* Zn2TaMoO6 [P21/m, No. 11]: r2SCAN+U stiffness matrix element C44 76.0 GPa, stiffness matrix element C55 109 GPa, stiffness matrix element C66 56.2 GPa, stiffness matrix element C15 -15.0 GPa, stiffness matrix element C25 -7.8 GPa, stiffness matrix element C35 15.9 GPa
* LiV(PO4)F [P-1]: r2SCAN+U stiffness matrix element C24 15.6 GPa, stiffness matrix element C25 9.6 GPa, stiffness matrix element C26 -13.9 GPa, stiffness matrix element C34 -2.6 GPa, stiffness matrix element C35 -5.7 GPa, stiffness matrix element C36 0.3 GPa